1. Ca4Pu3TiN8 (R-3m): r²SCAN volume per atom 14 Å^3/atom